O$_4$SnV in I4$_1$md
functional: r2SCAN+U+rVV10
magnetic moment: 0.00 Bohr magnetons per atom

Ga$_3$N$_4$Y in Cm
functional: r2SCAN
magnetic moment: 0.00 Bohr magnetons per atom

Ca$_3$Co$_4$GeO$_{32}$P$_8$Sr$_4$ in P1
functional: r2SCAN+U
magnetic moment: 0.00 Bohr magnetons per atom

Zn12W11TeO48 in C2
functional: r2SCANh
magnetic moment: 0.00 Bohr magnetons per atom